Computed values

* MgZn4O5 (space group P3m1): r2SCAN (remark: no self-trapped carrier was found) hole self-trapping energy 0.00 eV
* Mg2CdZnO4 (space group Pmn21, orthorhombic): r2SCAN hole self-trapping energy 0.265 eV, depth of the self-trapped hole's level 0.99 eV
* BaCuScTe3 (space group Cmcm, orthorhombic): r2SCAN+rVV10 (remark: no self-trapped carrier was found) hole self-trapping energy 0.00 eV
* LiWO2(PO4) (space group Pna21, orthorhombic): r2SCAN hole self-trapping energy 0.733 eV, depth of the self-trapped hole's level 2.00 eV
* Li2Ga3SbO8 (space group P4332, cubic): r2SCAN hole self-trapping energy 0.78 eV, depth of the self-trapped hole's level 2.07 eV, depth of the level of a hole self-trapped on O 2.07 eV
* Ga2Si2O7 (space group C2/c): r2SCAN hole self-trapping energy 0.96 eV, depth of the self-trapped hole's level 2.41 eV, depth of the level of a hole self-trapped on O 2.41 eV
* silver thioarsenate (space group Pmn21, orthorhombic): r2SCAN (remark: no self-trapped carrier was found) hole self-trapping energy 0.00 eV
* SrTeS3 (space group Pna21): r2SCAN+rVV10 (remark: no self-trapped carrier was found) hole self-trapping energy 0.00 eV
* rutile tin dioxide: r2SCAN hole self-trapping energy 0.186 eV, depth of the self-trapped hole's level 1.11 eV
* CuBe2GaTe4 (space group I-4): r2SCAN+rVV10 (remark: no self-trapped carrier was found) hole self-trapping energy 0.00 eV
* La3ZnAlS7 (space group P63, hexagonal): r2SCAN (remark: no self-trapped carrier was found) hole self-trapping energy 0.00 eV
* Ca3Al2P4 (space group C2/c, monoclinic): r2SCAN (remark: no self-trapped carrier was found) hole self-trapping energy 0.00 eV
* MgGa2SnN4 (space group Pmn21): r2SCAN+rVV10 (remark: no self-trapped carrier was found) hole self-trapping energy 0.00 eV
* KCu2VS4 (space group Ama2): r2SCAN (remark: no self-trapped carrier was found) hole self-trapping energy 0.00 eV
* In2GeSe (space group I-42d, tetragonal): r2SCAN (remark: no self-trapped carrier was found) hole self-trapping energy 0.00 eV
* Cd4BeS5 (space group I-4, tetragonal): r2SCAN (remark: no self-trapped carrier was found) hole self-trapping energy 0.00 eV
* hafnium germanate (space group I41/amd, tetragonal): r2SCAN hole self-trapping energy 0.546 eV, depth of the self-trapped hole's level 1.69 eV
* CaPb3Se4 (space group Cmmm, orthorhombic): r2SCAN (remark: no self-trapped carrier was found) hole self-trapping energy 0.00 eV
* KSn3As3 (space group Pnma, orthorhombic): r2SCAN (remark: no self-trapped carrier was found) hole self-trapping energy 0.00 eV